Simulation summary

With DFT (r2SCAN), we obtain for a complex of carbon substituting for silicon and gallium substituting for silicon in quartz (SiO₂) (P3₂21) (global-minimum configuration found for each charge state) (remark: its two charges lie on unlike sites or axes; not checked against measurements) a trap level Et − Ev (-1/0) of 1.34 eV, a pressure coefficient of the energy separation from the VBM up to the (0/-1) level of -100 meV/GPa and a ∂(E_CBM − ε(0/-1))/∂P of 193 meV/GPa. Calculations on a Ga atom (bonded to 5 O; 2.97 Å from the defect) at interstitial H (charge +1; as a hydroxyl; nearest metals Ga at 2.4 Å, Ga at 2.4 Å, Ga at 3.0 Å, Ga at 3.1 Å and In at 3.4 Å) in In-Ga-O in the amorphous phase (In:Ga at. ratio 1:2) with DFT (r2SCAN) (remark: such values missed their lab check; a learned potential made the glass) yield a ⁷¹Ga quadrupole coupling C_Q (eQV_zz/h) of 14.2 MHz and a η (EFG) of 0.60. Calculations on the VN/o-HfO₂/VN stack in short circuit ((001)-oriented Pca2_1 film, V-terminated (111) electrodes) (NaCl-type VN strained onto a film of 8 cation planes, sharp-interface monodomain model, polarization relative to the cubic CaF₂-type structure) with RPBE on r2SCAN+rVV10 geometries (remark: the same calculation in r2SCAN+rVV10 missed its lab check; includes any change in the interface's bonding) yield an n-type SBH difference between polarization states (away from minus toward the electrode) of -0.49 eV. With HSE06 band edges on the r2SCAN+rVV10 line-up, we obtain for a shorted capacitor of polar (Pca21) HfO2 (001) between Ti-ended TiN(111) electrodes (8 cation planes thick, rock-salt TiN strained to fit the film, abrupt single-domain model, polarization counted from cubic fluorite, with 1/2 O added and 1/2 H added for each outermost cation at its top interface, polarized away from the top interface) (remark: this method missed its lab check) a conduction-band offset from the electrode Fermi level (P away from the interface) of 1.53 eV, a conduction-band offset from the electrode Fermi level (P toward the interface) of 1.68 eV, a p-type Schottky barrier with polarisation pointing away from the interface of 4.62 eV and a hole injection barrier at the electrode to which the polarization points of 4.47 eV. Calculations on magnesium- and zirconium-codoped wurtzite GaN, with 16.7% and 16.7% of cation sites occupied, respectively ((0001) layer, -2% biaxial strain, one quasi-random Ga₃₂Mg₈Zr₈N₄₈ structure, lowest polarization-inversion path found with no constraint on the path, 48 formula units) with DFT (r2SCAN) (remark: not checked against measurements) yield an activation barrier for ferroelectric switching of 85.4 meV per formula unit. With hybrid DFT (HSE06), we obtain for an O vacancy with added F near the interface of nitrided SiO2 on the polar faces of 4H-SiC (0.9 Å into the amorphous SiO2 from interface 1, the Si face, (0001), of 4H-SiC against nitrided SiO2) (remark: one site in one model; this method missed its lab check) an A_iso(29Si) of the atom with the highest spin population, q = 0 of -580.7 MHz. Calculations on the sublimation Fe2(C4H14NSi2)4(s) → Fe2(C4H14NSi2)4(g) (C4H14NSi2 has SMILES C[SiH](C)[N-][SiH](C)C) (molecular crystal, space group P-1, 1 formula unit per primitive cell) with r2SCAN+rVV10//rev-vdW-DF2 (remark: the same calculation in rev-vdW-DF2 missed its lab check on differences between like compounds; the crystal's bond lengths may be wrong, to judge by measurements) yield an enthalpy change on sublimation at 298 K of 162.5 kJ/mol. With hybrid DFT (HSE06), we obtain for a complex of nitrogen substituting for oxygen and silicon substituting for aluminum in rhombohedral perovskite LaAlO₃ (global-minimum configuration found for each charge state) (remark: rough, as the host's stress is far from linear; the supercell may bias an open shell's anisotropy; it may have changed its form; not checked against measurements) a (+4/+1) charge transition level above the VBM at +1% strain under uniaxial stress along [100], most favorable defect orientation of 1.264 eV. Calculations on a complex of zirconium substituting for indium and an oxygen self-interstitial in bixbyite In₂O₃ (charge -1, on the In site with 6 O at 2.13 to 2.23 Å, atom: Zr with 7 O at 2.02 to 2.37 Å, part of the defect) with HSE06 ΔSCF on r2SCAN geometries (remark: such values missed their lab check, which had only other elements) yield a ΔEB(Zr 3d) relative to Zr_In (q = +1) of -1.14 eV. With ωB97M-V//r2SCAN+rVV10, we obtain for SiH2(NHtBu)2 adsorbed on fluorinated bixbyite Y2O3(111), with 3.1 bridging F per nm² (0.52 intact molecules per nm²) (remark: not checked against measurements) an adsorption energy, negative when adsorption is favourable of -2.22 eV. With PBEsol on HSE06 geometries, we obtain for a complex of aluminum substituting for zirconium and tungsten substituting for hafnium in HfZrO₄ (Pc) (polar orthorhombic phase, Hf and Zr in alternate (001) planes, charge -2, spin 3/2, about C1 symmetry, nucleus: O with 1 Al at 1.87 Å, 1 W at 2.09 Å and 1 Zr at 2.15 Å, 2.09 Å from the atom with the most spin) a ¹⁷O Fermi contact term of -3.79 MHz, an axial component of the ¹⁷O hyperfine tensor, (A∥ − A_iso)/2 of 2.94 MHz, a ¹⁷O CQ of 3.07 MHz and a N↑ − N↓ in the atom's Voronoi cell of 0.133 electrons. Calculations on Heᵢ migration in ZrSi₂ (Cmcm) with DFT (r2SCAN) (remark: not checked against measurements; reaching this path from the most stable site may cost more) yield a [001] migration barrier ΔE_mig without zero-point vibrational energy (ZPVE) of 1.18 eV and a ZPE-corrected diffusion barrier along [001] of 1.13 eV. Calculations on the elementary step cyclo[CCHCHCHCH]* + O* -> cyclo[CCCHCHCH]* + OH* on the Rh(100) surface with r2SCAN+rVV10//rev-vdW-DF2 (remark: the same calculation in rev-vdW-DF2 missed its lab check) yield a transition-state energy relative to the separately adsorbed reactants of 1.19 eV. With PBEsol (partly with r2SCAN force constants) + T-matrix, we obtain for Na on C's site in 4H-SiC (P63mc) (4H polytype, hexagonal (h) C site, charge +2, 1 unpaired electron, Na relaxed off the site, like an interstitial beside a vacancy) (remark: not checked against measurements; the defect's scattering is probably a little low; a charged defect's resonance can depend on the cell's size; leaves out scattering by the defect's spin or reorientation; from a small supercell, whose images affect the defect strongly; rough, as a distortion around the defect is nearly unstable; sensitive to a small gap between the defect's levels) a lowest resonance frequency of phonon scattering from scattering phase shifts, sharp and broad resonances alike of 3.0 THz. With HSE06//r2SCAN+rVV10, we obtain for the reaction H(surface) + 1/2 Cl2(g) → Cl(surface) + 1/2 H2(g) on H-terminated Ge(110) surface, one H atop each top Ge atom, after Cl substitution of 2.2 H nm⁻² (1.36 nm² surface cell) (remark: r2SCAN+rVV10 missed its lab check on metals) a mean energy of reaction for building up this coverage from zero of -1.48 eV. With DFT (r2SCAN), we obtain for an In atom (with a share of the trapped electrons; neighbours O at 2.07, 2.22, 2.23 and 2.34 Å; H at 1.70 Å; nearest metal Ga at 2.88 Å; 1.7 Å from the defect) at an O vacancy with one H 2.3 Å away (charge -1; as H on metal; the missing O was bonded to 4 In; the metals nearest to the vacant site are Ga at 1.6 Å, In at 2.2 Å, In at 2.3 Å, In at 2.6 Å and In at 3.7 Å) in In-Ga-O in the amorphous phase (In:Ga at. ratio 3:1) (remark: such values missed their lab check, which had only other elements; a learned potential made the glass; it may ionize in a larger cell; metals trap two of the electrons, and in HSE06 such forms are almost never as stable as charge +1) a quadrupole coupling constant C_Q of ¹¹⁵In of -502 MHz and a η (EFG) of 0.45. Calculations on a complex of sulfur substituting for nitrogen and silicon substituting for aluminum in wurtzite AlN (charge +1, spin 1/2, about Cs symmetry, nucleus: Al with 4 N at 1.88 to 1.91 Å, 3.17 Å from the atom with the most spin, mean of 2 alike) with PBEsol on HSE06 geometries (remark: the isotropic part lacks core polarization) yield a ²⁷Al isotropic hyperfine coupling constant of 23.2 MHz and an axial part b of the aluminum-27 hyperfine interaction (A∥ = A_iso + 2b) of 1.40 MHz. With r2SCAN with a full core hole, we obtain for an O atom (of a hydroxyl; neighbours Ga at 1.88 Å (which has 4 O), Ga at 1.92 Å (5 O); H at 0.981 Å; 0.98 Å from the defect) at interstitial H (charge +1; as a hydroxyl; nearest metals Ga at 2.4 Å, Ga at 2.6 Å, Ga at 2.8 Å, In at 3.1 Å and Zn at 3.1 Å) in amorphous phase of In-Ga-Zn-O with 2:1:1 cation stoichiometry (remark: such values missed their lab check; a learned potential made the glass) an O K-edge absorption onset shift relative to the same atom without the defect of 1.93 eV and a ΔE_centroid (O K-edge XAS, relative to the same atom without the defect) of 1.14 eV. Calculations on a Si atom (in SiH2; bonded to 2 H, and to 2 O of the surface) of reacted SiH2Cl2 (split into SiH2 (on O) and 2 × Cl (with no bond to the surface)) on hydroxylated MgO(111), with 13.1 bridging OH per nm² (coverage 1.09 per nm²) with r2SCAN ΔSCF on r2SCAN+rVV10 geometries (remark: not checked against measurements; other products may be lower) yield a Si 2p3/2 CLS (reference: Si bonded to 2 H and 2 Cl in SiH₂Cl₂ gas) of -4.08 eV, an initial-state contribution to the Si 2p3/2 core-level shift relative to Si bonded to 2 H and 2 Cl in gas-phase SiH₂Cl₂ of -3.17 eV and a final-state component of the Si 2p3/2 CLS vs Si bonded to 2 H and 2 Cl in SiH₂Cl₂(g) of -0.91 eV. With transition-state theory with Eckart tunneling on r2SCAN-D4//ωB97X-D3(BJ), we obtain for the addition MoO₂Br₂(g) + H₂S(g) → MoO(OH)(SH)Br₂(g) (remark: not checked against measurements; may be far slower at low pressure) a log10 of the high-pressure-limit rate constant (cm³ molecule⁻¹ s⁻¹) at 100 °C of -23.0, a log10 of the high-pressure-limit rate constant (cm³ molecule⁻¹ s⁻¹) at 200 °C of -21.1, a log10 of the high-pressure-limit rate constant (cm³ molecule⁻¹ s⁻¹) at 300 °C of -19.8 and a log10 of the high-pressure-limit rate constant (cm³ molecule⁻¹ s⁻¹) at 400 °C of -18.9. With HSE06-D3//r2SCAN+rVV10, we obtain for F₂ adsorbed on hydroxylated m-HfO₂(001), 7.6 bridging OH nm⁻² (0.95 intact molecules per nm²) (remark: not checked against measurements; at best metastable, as a reacted form is lower in r2SCAN+rVV10) an adsorption energy, negative when adsorption is favourable of 0.00 eV. Calculations on gaseous W(CO)4(OH2) (name: aquatetracarbonyltungsten) with G0W0@ωB97X-D3(BJ)//ωB97X-D3(BJ) (remark: not checked against measurements) yield an IE of occupied level 1, numbered from the top with degenerate levels merged of 7.3 eV, an IE of occupied level 2, numbered from the top with degenerate levels merged of 7.5 eV, an IE of occupied level 3, numbered from the top with degenerate levels merged of 7.7 eV, an IE of occupied level 4, numbered from the top with degenerate levels merged of 13.3 eV, an IE of occupied level 5, numbered from the top with degenerate levels merged of 13.7 eV and an IE of occupied level 6, numbered from the top with degenerate levels merged of 14.2 eV. With RPBE, we obtain for Rh₂Si (Pnma) (Co₂Si structure with b < a < c, sheared on the (010) plane in the [001] direction, remaining stresses relaxed to zero) (remark: not checked against measurements; the functionals may not fail in the same way; the crystal gives way abruptly) a critical engineering shear strain at the stress peak of 24.5 %. With DFT (r2SCAN), we obtain for an O atom (bonded to 2 Ga and 1 Zn; 1.89 Å from the defect) at interstitial H (charge +1; as a hydroxyl; nearest metals Ga at 2.4 Å, Ga at 2.4 Å, Ga at 2.5 Å, Ga at 2.9 Å and Zn at 3.1 Å) in Ga-Zn-O in the amorphous phase (Ga:Zn at. ratio 5:1) (remark: not checked against measurements; a learned potential made the glass; without the cell's charged background, about 0.2 eV higher per unit of positive charge; with the core hole its sign may differ) an O 1s BE shift (initial state only) vs. mean O BE of the defect-free film of -0.12 eV and an initial-state chemical shift of the O 1s XPS binding energy from the same atom's defect-free value of 0.18 eV.